Formula, Symmetry, System, Theory, Remark, Result
NbWS₂Te₂, -, "neutral antisite sulfur on the tellurium sublattice (S_Te) (next to 2 Nb and 1 W) in a sheet, 36-atom supercell, referenced to the pure elements", PBEsol, -, defect formation energy -1.1 eV
InGaSeTe, -, "I substituting for Se in a sheet, 1 in 9", r2SCAN, doubtful, total spin moment per cell 0.499 μ_B; maximum local spin moment 0.023 μ_B
Mg₂Zn₃STe₄, "R3m, #160", "(11-20) slab, t_film = 6.4 Å", PBEsol, -, surface formation energy 0.4 J/m^2
intermetallic CaYCu₂Ga₄, "Amm2, #38", -, r2SCAN+D3(BJ)-ATM, -, E_form -0.5 eV/atom
thorium tetrachloride (ThCl₄), "I4₁/a, #88", "(001) slab, t_film = 12.8 Å", HSE06, -, calculated smallest direct gap 5.575 eV
Fe2Co, Fmmm, "(001) surface, 11.9 Å film", PBEsol, -, surface formation energy 2.8 J/m^2
SrCaGeO₄, "Cmcm, #63", -, WC, doubtful: it includes the strain energy of another functional's geometry, "E_mix (ref. Ca₂GeO₄ and Sr₂GeO₄, both I4/mmm) 13.31 meV atom⁻¹"
RbAlS2, Ama2, "(110) surface, 13.1 Å film", SevenNet-0+D3(BJ) (machine-learned potential), -, surface formation energy 0.6 J/m^2
IrAsTe, "Pmn2₁, #31", "(100) slab, t_film = 5.9 Å", HSE06, -, EA 4.9 eV
Rb₂MgClBr₃, "Immm, #71", "(100) slab, t_film = 5.0 Å", PBEsol, -, ionization potential (IP) 5.9 eV
intermetallic NbPd₂Al₃, "P4/mmm, #123", "(101) slab, t_film = 11.3 Å", HSE06, -, work function 4.5 eV
intermetallic Li₅Y₃, "Amm2, #38", -, HSE06, doubtful, average volume per atom 26 A^3/atom